DFT results

## tetragonal CaNi4Pt4Al4 (I4/mmm, tetragonal)
DFT (PBE) results
volume: 14.5 Å³/atom